vdW-DF-cx gives Ni5GaSe2 (space group I4/mmm) a density of states within about 0.2 eV of the Fermi energy of 0.553 states/eV per atom. HSE06 gives the (110) Fe3Co2Pd surface (space group P4/mmm) (3.8 Å film) a density of states within about 0.2 eV of the Fermi energy of 0.346 states/eV per atom, a spin polarization near E_F of -47.60 % and a maximum local spin moment of 3.274 Bohr magnetons.